Computed values

When a freestanding 3.08 nm (111) film of Rh (Fm3̄m) (14-atomic-layer slab, ordered H adsorption on the top side at a coverage of 8 × 10¹⁴ atoms/cm²) is calculated with RPBE on rescaled r²SCAN geometries (remark: functionals differ widely on its moments), the largest atomic magnetic moment is 0.00 μB.